DFT results

| crystal | case | theory | remark | result |
|---|---|---|---|---|
| freestanding (101)-oriented tetragonal HfO₂ (P42/nmc) thin film with a thickness of 6 cation layers | indexed on a 3.6 × 3.6 × 5.2 Å cell, with 2 H2O taken up on each face, doped with 2 N for O and 1 O vacancy per 45 Å² cell, dopants in the middle layers | r2SCAN+rVV10 | not checked against measurements; sensitive to the arrangement of H; the k-mesh can miss a band edge | IP at the higher-vacuum-level face (pre-doping) 6.79 eV; ionization potential, face with the lower vacuum level before doping 6.22 eV; EA of the face with the higher vacuum level before doping 2.71 eV; electron affinity at the face with the lower pre-doping vacuum level 2.14 eV; calculated VBM–CBM gap (counting any surface states) 4.08 eV |
| unsupported 6-cation-layer (100) slab cleaved from ferroelectric o-HfO₂ (Pca21) | magnesium substituted for hafnium in the outermost cation layer, 1 Mg and 1 oxygen vacancy per 51 Å² (1×2) cell, bare surfaces, polar axis along c | r2SCAN+rVV10 | not checked against measurements; the doped film is only metastable; the k-mesh can miss a band edge | IP (surface near the dopants) 7.57 eV; energy from the valence band maximum to the vacuum level at the far face 7.57 eV; depth of the conduction band minimum below the vacuum level of the face near the dopants 3.39 eV; electron affinity χ on the far side of the film 3.39 eV; calculated VBM–CBM gap (counting any surface states) 4.18 eV |
| a free-standing (111) film of 2 cation layers cut from non-polar orthorhombic (Pbcn) Hf0.5Zr0.5O2 | indexed on a 4.9 × 5.7 × 5.2 Å cell, Hf and Zr in alternate planes, bare | HSE06 on r2SCAN+rVV10 geometries | not checked against measurements; it may have no barrier to the lower form; only metastable; the k-mesh can miss a band edge | IE (higher-E_vac face) 7.85 eV; ionization energy (IE) on the side with the lower vacuum energy 7.61 eV; electron affinity of the surface with the higher vacuum level 2.53 eV; electron affinity Eea of the termination with the lower vacuum energy 2.30 eV |
| freestanding (110)-oriented film of rocksalt ZnO (Fm-3m, 10 cation layers thick) | double-sided adsorption, 3 HF per side per (2×2) cell of 51 Å² | r2SCAN+rVV10 | not checked against measurements; sensitive to the arrangement of H; the k-mesh can miss a band edge | energy from the valence band maximum to the vacuum level (average of both surfaces) 6.04 eV; EA (average of both surfaces) 4.18 eV; calculated VBM–CBM gap (counting any surface states) 1.85 eV |
| isolated Al₂O₃(010) slab of 12 cation layers built from the θ phase (C2/m) | orientation given in the axes of a 11.8 × 2.9 × 5.6 Å cell, both faces clean | one-shot HSE06 on r2SCAN+rVV10 orbitals and geometries | this method missed its lab check; the k-mesh can miss a band edge | ionisation energy I from bulk Ev (mean of top and bottom faces) 9.34 eV |
| freestanding (210)-oriented antipolar Pbca ZrO₂ thin film with a thickness of 8 cation layers | reference cell for hkl: 10.1 × 5.3 × 5.1 Å, adsorbate loading per face: 6 H₂O per 74 Å² | one-shot HSE06 on r2SCAN+rVV10 orbitals and geometries | this method missed its lab check; sensitive to the arrangement of H; the k-mesh can miss a band edge | ionisation energy I from bulk Ev (mean of top and bottom faces) 7.17 eV |
| unsupported 6-cation-layer (001) slab cleaved from ferroelectric o-Hf₀.₅Zr₀.₅O₂ (Pca21) | polar axis c, Hf and Zr in alternate planes, 1×2 cell, with 2 × (OH⁻ added on the positive face and H⁺ added on the negative face), doped with 1 Ta for Hf and 1 N for O per 53 Å² cell, dopants in the middle layers | one-shot HSE06 on r2SCAN+rVV10 orbitals and geometries | not checked against measurements; sensitive to the arrangement of H; the k-mesh can miss a band edge | ionization potential E_vac − E_VBM at the positively polarized surface 6.86 eV; ionization potential (IP) of the negative polar face 5.96 eV; electron affinity of the positive polar surface 2.22 eV; P− surface electron affinity 1.31 eV; calculated VBM–CBM gap (counting any surface states) 4.64 eV |
| a free-standing (101) film of 6 cation layers cut from tetragonal (P42/nmc) ZrO2 | indexed on a 3.6 × 3.6 × 5.2 Å cell, with 2 H2O taken up on each face, doped with 2 Al for Zr and 1 O vacancy per 45 Å² cell, dopants in the middle layers | one-shot HSE06 on r2SCAN+rVV10 orbitals and geometries | not checked against measurements; the doped film is only metastable; sensitive to the arrangement of H; the k-mesh can miss a band edge | IE (higher-E_vac face) 7.73 eV; ionization energy (IE) on the side with the lower vacuum energy 7.13 eV; electron affinity of the surface with the higher vacuum level 2.68 eV; electron affinity Eea of the termination with the lower vacuum energy 2.08 eV; calculated VBM–CBM gap (counting any surface states) 5.06 eV |
| unsupported 6-cation-layer ZrO₂ (1̄11) slab cleaved from the monoclinic P21/c phase | clean film with 1 Mg on the Zr sublattice and 1 O vacancy per cell (A = 44 Å²), Mg in the second-outermost cation layer | one-shot HSE06 on r2SCAN+rVV10 orbitals and geometries | not checked against measurements; includes a move of the O vacancy to the surface; the k-mesh can miss a band edge | IP (surface near the dopants) 6.94 eV; energy from the valence band maximum to the vacuum level at the far face 7.59 eV; depth of the conduction band minimum below the vacuum level of the face near the dopants 1.83 eV; electron affinity χ on the far side of the film 2.48 eV; calculated VBM–CBM gap (counting any surface states) 5.11 eV |
| freestanding (100)-oriented film of TiO₂ in the α-PbO₂ structure (Pbcn, 6 cation layers thick) | reference cell for hkl: 4.5 × 5.5 × 4.9 Å, adsorbate loading per face: 1 HF per 27 Å² | r2SCAN+rVV10 | the same calculation in HSE06 missed its lab check; sensitive to the arrangement of H; the k-mesh can miss a band edge | ionisation energy I from bulk Ev (mean of top and bottom faces) 8.32 eV |